Calculated properties

With r²SCAN+rVV10, we obtain for the reaction Hf(OCH3)3* + F* + Si(CH3)3(OCH3)(g) → Hf(OCH3)4* + SiF(CH3)3(g) at a top Hf atom (originally bonded to 5 F and 1 O) on amorphous HfO2 with 6.7 F per nm² (1.19 nm² cell) (remark: not checked against measurements; one patch of a glass that a learned potential made; the surface is metastable, as it has a lower form) an energy change on ligand uptake of -0.22 eV.

With ωB97M-V//r²SCAN+rVV10, we obtain for the reaction Ga* + F* + HCl(g) → GaCl* + HF(g) at a top Ga atom (originally bonded to 3 N and 3 F) on GaN(0001), with three F for every four top Ga atoms (simulation cell with a 1.40 nm² cross-section parallel to the surface) (remark: not checked against measurements; the polar slab has an unscreened field) an energy change on ligand uptake of -0.47 eV.

Calculations on the reaction Hf* + pyridine(g) → Hf(py)* (py = pyridine) at a top Hf atom (originally bonded to 6 F) on HfF4 (100) (simulation cell with a 1.52 nm² cross-section parallel to the surface) with RPBE//r²SCAN+rVV10 (remark: not checked against measurements) yield an energy change on ligand uptake of -0.56 eV.

With ωB97M-V//r²SCAN+rVV10, we obtain for the reaction Al(acac)* + Hacac(g) → Al(acac)2* + H* (on O) at a top Al atom (originally bonded to 3 O) on bare alpha-Al2O3(0001) (simulation cell with a 1.37 nm² cross-section parallel to the surface) (remark: not checked against measurements; a state may be metastable; crowded by its periodic images) an energy change on ligand uptake of -2.66 eV.

Calculations on the reaction Al(CH3)2* + F* + CH4(g) → Al(CH3)3* + HF(g) at a top Al atom (originally bonded to 5 F) on α-AlF3(01-12) at its fivefold site (1.92 nm² cell) with ωB97M-V//r²SCAN+rVV10 (remark: not checked against measurements; a state may be metastable; includes a rearrangement of the surface) yield an energy change on ligand uptake of 3.02 eV.

Calculations on the reaction Ni(CH3)* + Cl* + CH4(g) → Ni(CH3)2* + HCl(g) at a top Ni atom (originally bonded to 5 Cl) on NiCl2(10-14) (1.44 nm² cell) with r²SCAN+rVV10 (remark: not checked against measurements; another spin state is close in energy; includes a rearrangement of the surface) yield an energy change on ligand uptake of 2.01 eV.

With rev-vdW-DF2//r²SCAN+rVV10, we obtain for the reaction Hf(acac)3* + F* + Sn(acac)2(g) → Hf(acac)4* + SnF(acac)(g) at a top Hf atom (originally bonded to 6 F) on HfF4 (100) (simulation cell with a 1.52 nm² cross-section parallel to the surface) (remark: not checked against measurements; a state may be metastable; crowded by its periodic images) an energy change on ligand uptake of 0.52 eV.

With r²SCAN+rVV10, we obtain for the reaction Zr* + F* + H(Me2amd)(g) → Zr(Me2amd)* + HF(g) (Me2amd = N,N'-dimethylacetamidinate) at the added Zr atom (originally bonded to 6 F) on β-ZrF4(100) with one added ZrF4 unit (1.54 nm² cell) (remark: not checked against measurements) an energy change on ligand uptake of -0.48 eV.

Calculations on the reaction Hf(NMe2)2* + F* + HNMe2(g) → Hf(NMe2)3* + HF(g) at a top Hf atom (originally bonded to already come out onto the surface, 6.3 Å from its site, and has 6 F) on fluorinated monoclinic HfO2(-111), with 18.3 F per nm² (in a rebuilt form of the surface, 1.31 nm² cell) with r²SCAN+rVV10 (remark: not checked against measurements; the surface has many rebuilt forms, and lower ones may exist; the surface is metastable, as it has a lower form) yield an energy change on ligand uptake of 1.12 eV.

Calculations on the reaction Zn(PEt3)* + PEt3(g) → Zn(PEt3)2* at a top Zn atom (originally bonded to 4 F and 1 O) on fluorinated wurtzite ZnO (10-10) surface with an F coverage of 11.9 nm⁻² (simulation cell with a 1.34 nm² cross-section parallel to the surface) with r²SCAN+rVV10 (remark: not checked against measurements; a state may be metastable; crowded by its periodic images; the surface is metastable, as it has a lower form) yield an energy change on ligand uptake of -1.70 eV.

Calculations on the reaction Mg* + Cl* + CF3COOH(g) → Mg(CF3COO)* + HCl(g) at a top Mg atom (originally bonded to 5 Cl) on MgCl2 (10-14) (simulation cell with a 1.56 nm² cross-section parallel to the surface) with RPBE//r²SCAN+rVV10 (remark: not checked against measurements) yield an energy change on ligand uptake of 0.44 eV.

With HSE06-D3(BJ)//r²SCAN+rVV10, we obtain for the reaction Al(HCOO)2* + F* + HCOOH(g) → Al(HCOO)3* + HF(g) at a top Al atom (originally bonded to 4 F and 2 O) on amorphous AlOF (in a rebuilt form of the surface, 1.39 nm² cell) (remark: not checked against measurements; a state may be metastable; one site of one small amorphous model) an energy change on ligand uptake of 0.66 eV.

Calculations on the reaction Y(CH3)2* + F* + Al(CH3)3(g) → Y(CH3)3* + AlF(CH3)2(g) at a top Y atom (originally bonded to 8 F) on YF3(010) (1.66 nm² cell) with ωB97M-V//r²SCAN+rVV10 (remark: not checked against measurements) yield an energy change on ligand uptake of 1.70 eV.

Calculations on the reaction ScCl2* + F* + SiCl4(g) → ScCl3* + SiFCl3(g) at a top Sc atom (originally bonded to 5 F) on 5-fold site on the ScF3(100) surface (simulation cell with a 1.62 nm² cross-section parallel to the surface) with HSE06-D3(BJ)//r²SCAN+rVV10 (remark: not checked against measurements; a state may be metastable) yield an energy change on ligand uptake of -0.11 eV.

With ωB97M-V//r²SCAN+rVV10, we obtain for the reaction In* + Hhfac(g) → In(hfac)* + H* (on O) at a top In atom (originally bonded to 5 O) on bare bixbyite In2O3(111) (1.78 nm² cell) (remark: not checked against measurements; a state may be metastable) an energy change on ligand uptake of -2.54 eV.

Calculations on the reaction La* + F* + CH4(g) → La(CH3)* + HF(g) at a top La atom (originally bonded to 9 F) on LaF3 (0001) (simulation cell with a 1.33 nm² cross-section parallel to the surface) with ωB97M-V//r²SCAN+rVV10 (remark: not checked against measurements) yield an energy change on ligand uptake of 2.99 eV.